Computed values

r²SCAN+rVV10 run on YPuI4 in P2/m finished: volume magnetization μ0M = 0.36 T, spin polarization P at the Fermi energy = 46 %
DFT (r2SCAN) run on Mg2Ag8Al in Immm finished: volume-normalized absorption cross section of a small nanosphere in water (400–700 nm) = 23 μm²/μm³, volume-normalized absorption cross section of a small nanosphere in water (700–1350 nm) = 1.5 μm²/μm³
DFT (r2SCAN) run on Ti4NiZn5 in P4/mmm finished: logarithmic volume derivative of the magnetic moment = 0.96, B = 122 GPa
r²SCAN+rVV10 run on C5H13Cl3N2Zn in P21 finished: electron effective mass = 1.20 m0